First-principles data

amorphous Ni50Zr50 with one Zr atom replaced by Pt, averaged over the different sites | RPBE on r2SCAN geometries (remark: not checked against measurements; a learned potential made the glass; only 1 site gave a value; sites were chosen for an easy hop of the host's atom) | defect-pair binding energy with a neighbouring V_Zr (positive: attractive, negative: repulsive) -0.22 eV | jump barrier into an adjacent zirconium vacancy 0.65 eV